First-principles data

With rev-vdW-DF2, we obtain for the reaction SiN(C(CH3)(NCH3))(CH3)* → Me-amd* + Si* on Co/Si-terminated CoSi2(110) (Me-amd: N,N'-dimethylacetamidinate) a dTS(N-Si), breaking bond of 2.29 angstrom, a modulus of the imaginary harmonic frequency of the transition structure on a rigid slab of 47 cm-1, a net Bader charge on the adsorbate in the activated complex of -0.37 e and a ΔZPE‡ (forward) of -0.02 eV.